Calculated properties

DFT (r2SCAN) gives SrPb3O in P4/nmm a formation enthalpy of -1.1 eV per atom.
DFT (r2SCAN) predicts that RbCo<sub>2</sub>As<sub>2</sub> in I4/mmm has a formation enthalpy of -0.4 eV per atom.
DFT (r2SCAN) gives NiBe<sub>3</sub> in P3m1 a formation enthalpy of -0.3 eV per atom.
Experimentally, ZrTiO4 (Pbcn) has a formation enthalpy of -2024.1 kJ/mol, or -3.4964 eV/atom (298 K). r²SCAN+rVV10 gives ZrTiO<sub>4</sub> in Pc a formation enthalpy of -3.6 eV per atom.